Calculated properties

Co3Au3Sn2 [R3m], at 6 GPa | DFT (LDA) | density of states N(E) averaged over approximately EF ± 0.2 eV 1.012 states/eV per atom | spin polarisation near the Fermi level -48.01 % | maximum atom-resolved spin moment 1.333 μ_B
CaIr2 [Fd-3m, No. 227], keeping the SrIr2 lattice | DFT-r2SCAN | density of states N(E) averaged over approximately EF ± 0.2 eV 0.976 states/eV per atom